First-principles data

crystal  system  functional  remark  result
one Nb solute atom at a substitutional site 5.2 Å under the FM Ni(100) surface  -  RPBE on rescaled rev-vdW-DF2 geometries  the same calculation in rev-vdW-DF2 missed its lab check on pure metals  substitution energy (Nb taken from solid Nb, Ni returned to ferromagnetic solid Ni) -0.70 eV
In_Ta substitutional defect in amorphous Ir45Ta55  mean over sites  r²SCAN  not checked against measurements; a learned potential made the glass; only 2 sites gave a value  substitution energy (against bulk In and bulk Ta) 1.20 eV
palladium incorporated at one Al lattice site 2.3 Å beneath the Al-terminated (001) surface of CuAl2 (θ)  -  RPBE on rescaled rev-vdW-DF2 geometries  the same calculation in rev-vdW-DF2 missed its lab check on pure metals  substitution energy (Pd taken from solid Pd, Al returned to solid Al) -0.82 eV; segregation energy (from the like site 4.7 Å deep, negative if this site is favored) -0.01 eV
one hydrogen atom incorporated substitutionally on the silicon sublattice of TiSi2 (C54 phase) 2.8 Å below the Si/Ti-terminated (131) surface  axes a < b < c, H sits at the side of the vacancy, whose formation is included  r2SCAN+rVV10 on rescaled rev-vdW-DF2 geometries  the same calculation in rev-vdW-DF2 missed its lab check on pure metals; metastable, as a structure with a displaced host atom lies lower  substitution energy (H taken from gaseous ½ H2, Si returned to solid Si) 2.05 eV; segregation energy (from the like site 4.6 Å deep, negative if this site is favored) -0.13 eV
I-for-Si substitution at one site in the top plane of the Si-terminated hexagonal MoSi2(10-11) surface  I relaxes off the site  rev-vdW-DF2  this method missed its lab check on pure metals  substitution energy (I taken from gaseous HI minus ½ H2, Si returned to solid Si) -0.72 eV; segregation energy (from the like site 4.5 Å deep, negative if this site is favored) -4.94 eV
Zr in place of one Si atom in the top plane of the Ni/Si-terminated NiSi(010) surface  axes b < a < c  BEEF-vdW on rescaled rev-vdW-DF2 geometries  the same calculation in rev-vdW-DF2 missed its lab check on pure metals  substitution energy (Zr taken from solid Zr, Si returned to solid Si) -0.36 eV; segregation energy (from the like site 5.0 Å deep, negative if this site is favored) -1.26 eV
W_Ta substitutional defect in amorphous Ta39Al14N47  mean over sites  RPBE on r2SCAN geometries  not checked against measurements; a learned potential made the glass  substitution energy (against bulk W and bulk Ta) 1.48 eV
P_Ru substitutional defect in amorphous Ru50Ti50  mean over sites  r²SCAN  not checked against measurements; a learned potential made the glass  substitution energy (against bulk P and bulk Ru) -1.38 eV